DFT results

r2SCAN meta-GGA predicts that Ga2CuAsSe2 (Cmc21, no. 36) has a selenium electric field gradient (Vzz) of -13.9 ×10²¹ V/m² and a quadrupole asymmetry parameter for selenium of 0.19.
r2SCAN meta-GGA gives GaRuSr (P4/nmm, no. 129) a strontium electric field gradient (Vzz) of 0.26 ×10²¹ V/m², a quadrupole asymmetry parameter for strontium of 0.00, a modulus of the strontium nuclear quadrupole coupling e²Qq/h of 1.88 MHz, a position of the highest-frequency peak in the strontium NQR spectrum of 0.314 MHz, a ruthenium electric field gradient (Vzz) of 8.71 ×10²¹ V/m² and a quadrupole asymmetry parameter for ruthenium of 0.00.
r2SCAN meta-GGA predicts that Mg3IrO6 (R-3) has a magnesium electric field gradient (Vzz) of -1.20 ×10²¹ V/m², a quadrupole asymmetry parameter for magnesium of 0.90, a modulus of the magnesium nuclear quadrupole coupling e²Qq/h of 5.78 MHz and a position of the highest-frequency peak in the magnesium NQR spectrum of 1.55 MHz.
r2SCAN+rVV10 gives Rb6ICl5 (C2/m) an iodine electric field gradient (Vzz) of -0.75 ×10²¹ V/m², a quadrupole asymmetry parameter for iodine of 0.11, a modulus of the iodine nuclear quadrupole coupling e²Qq/h of 12.4 MHz and a position of the highest-frequency peak in the iodine NQR spectrum of 3.72 MHz.
r2SCAN meta-GGA predicts that Ir2Sr3O9 (R-3c, no. 167) has a strontium electric field gradient (Vzz) of -1.39 ×10²¹ V/m², a quadrupole asymmetry parameter for strontium of 0.97, a modulus of the strontium nuclear quadrupole coupling e²Qq/h of 10.2 MHz and a position of the highest-frequency peak in the strontium NQR spectrum of 1.57 MHz.
r2SCAN meta-GGA predicts that Ag4SO4 (I-42m, no. 121) has an oxygen electric field gradient (Vzz) of 13.7 ×10²¹ V/m², a quadrupole asymmetry parameter for oxygen of 0.22, a modulus of the oxygen nuclear quadrupole coupling e²Qq/h of 8.50 MHz and a position of the highest-frequency peak in the oxygen NQR spectrum of 2.53 MHz.
r2SCAN meta-GGA gives NpInBaO6 (P-31c, no. 163) a barium electric field gradient (Vzz) of -6.67 ×10²¹ V/m², a quadrupole asymmetry parameter for barium of 0.00, a modulus of the barium nuclear quadrupole coupling e²Qq/h of 38.1 MHz, a position of the highest-frequency peak in the barium NQR spectrum of 19.0 MHz, an indium electric field gradient (Vzz) of 3.42 ×10²¹ V/m² and a quadrupole asymmetry parameter for indium of 0.00.
r2SCAN meta-GGA gives Ce3LiS6 (Cmc21, no. 36) a lithium electric field gradient (Vzz) of -0.052 ×10²¹ V/m², a quadrupole asymmetry parameter for lithium of 0.07, a modulus of the lithium nuclear quadrupole coupling e²Qq/h of 0.050 MHz and a position of the highest-frequency peak in the lithium NQR spectrum of 0.025 MHz.
r2SCAN+rVV10 gives C12H22Cl2MgN10O6 (P-1) a magnesium electric field gradient (Vzz) of 0.71 ×10²¹ V/m², a quadrupole asymmetry parameter for magnesium of 0.77, a modulus of the magnesium nuclear quadrupole coupling e²Qq/h of 3.43 MHz, a position of the highest-frequency peak in the magnesium NQR spectrum of 0.943 MHz, a chlorine electric field gradient (Vzz) of -2.48 ×10²¹ V/m² and a quadrupole asymmetry parameter for chlorine of 0.48.
r2SCAN meta-GGA gives PdV3 (Cmmm, no. 65) a palladium electric field gradient (Vzz) of -5.95 ×10²¹ V/m², a quadrupole asymmetry parameter for palladium of 0.34, a modulus of the palladium nuclear quadrupole coupling e²Qq/h of 95.0 MHz and a position of the highest-frequency peak in the palladium NQR spectrum of 27.9 MHz.
r2SCAN meta-GGA predicts that Pd2NiNb (Pmmn, no. 59) has a niobium electric field gradient (Vzz) of 4.66 ×10²¹ V/m², a quadrupole asymmetry parameter for niobium of 0.27, a modulus of the niobium nuclear quadrupole coupling e²Qq/h of 36.0 MHz, a position of the highest-frequency peak in the niobium NQR spectrum of 5.97 MHz, a nickel electric field gradient (Vzz) of 5.45 ×10²¹ V/m² and a quadrupole asymmetry parameter for nickel of 0.55.
r2SCAN meta-GGA gives Sn2MgScLa (I-4m2, no. 119) a lanthanum electric field gradient (Vzz) of -0.55 ×10²¹ V/m², a quadrupole asymmetry parameter for lanthanum of 0.00, a modulus of the lanthanum nuclear quadrupole coupling e²Qq/h of 2.75 MHz, a position of the highest-frequency peak in the lanthanum NQR spectrum of 0.589 MHz, a scandium electric field gradient (Vzz) of -1.49 ×10²¹ V/m² and a quadrupole asymmetry parameter for scandium of 0.00.
r2SCAN+rVV10 predicts that TlRbCl2 (P4/mmm, no. 123) has a rubidium electric field gradient (Vzz) of 0.68 ×10²¹ V/m², a quadrupole asymmetry parameter for rubidium of 0.00, a modulus of the rubidium nuclear quadrupole coupling e²Qq/h of 2.20 MHz, a position of the highest-frequency peak in the rubidium NQR spectrum of 1.10 MHz, a thallium electric field gradient (Vzz) of -0.25 ×10²¹ V/m² and a quadrupole asymmetry parameter for thallium of 0.00.
r2SCAN+rVV10 gives FeV2Se5 (Cmcm) an iron electric field gradient (Vzz) of 5.60 ×10²¹ V/m², a quadrupole asymmetry parameter for iron of 0.21, a vanadium electric field gradient (Vzz) of -2.34 ×10²¹ V/m², a quadrupole asymmetry parameter for vanadium of 0.24, a modulus of the vanadium nuclear quadrupole coupling e²Qq/h of 2.94 MHz and a position of the highest-frequency peak in the vanadium NQR spectrum of 0.627 MHz.
r2SCAN meta-GGA gives InTiRh2 (I4/mmm, no. 139) a rhodium electric field gradient (Vzz) of 1.53 ×10²¹ V/m², a quadrupole asymmetry parameter for rhodium of 0.00, a titanium electric field gradient (Vzz) of -0.45 ×10²¹ V/m², a quadrupole asymmetry parameter for titanium of 0.00, a modulus of the titanium nuclear quadrupole coupling e²Qq/h of 2.66 MHz and a position of the highest-frequency peak in the titanium NQR spectrum of 0.570 MHz.
r2SCAN meta-GGA gives ZrLu15O24 (C2, no. 5) a zirconium electric field gradient (Vzz) of -7.53 ×10²¹ V/m², a quadrupole asymmetry parameter for zirconium of 0.34, a modulus of the zirconium nuclear quadrupole coupling e²Qq/h of 32.1 MHz and a position of the highest-frequency peak in the zirconium NQR spectrum of 9.41 MHz.